Calculated properties

Within SOGGA, Ga_Ta in rhombohedral double perovskite TaBiBa2O6 (1 out of 4) (remark: doubtful: it includes the strain energy of another functional's geometry) is found to have an energy of substitution of 6.14 eV.

As_O (site 3 of 3) in AlWO4 (#12) (1 out of 24) was studied in GGA-PBEsol, where its energy of substitution equals 9.49 eV.